{"formula": "Tl3Sr2UTe6", "sg": "C2/m", "xc": "HSE06 hybrid DFT", "computed bandgap energy [eV]": 0.72}